{"compound": "θ-TaN(0001), with a full layer of NH in the places of the next N versus methylated amorphous SiO2 (a model of SiOCH), with 2.8 Si-CH3 and 1.4 OH per nm²", "system": "initial uptake of bis(ethylcyclopentadienyl)ruthenium with no inhibitor, precursor supplied at 10 Pa", "method": "transition-state theory on r2SCAN+rVV10 (no better than guessing on published processes)", "remark": "this method missed its lab check on sticking probabilities; first steps on ideal surfaces, not a film's selectivity; one patch of a glass that a learned potential made; the limits are for a further step that takes 1 s or no time; the slab may have a lower form; this approach missed its lab check on selectivity; uptake on SiOCH may be too high", "lower limit of log10 of the uptake rate on NH-covered TaN over that on SiOCH (150 °C)": -13.5, "upper limit of log10 of the uptake rate on NH-covered TaN over that on SiOCH (150 °C)": -9.5}